Calculated properties

According to ωB97X-D3(BJ), gaseous Nb(SiMe3)Cl4 (name: tetrachloro(trimethylsilyl)niobium) has a largest ∠Cl–Nb–Si of 115 deg.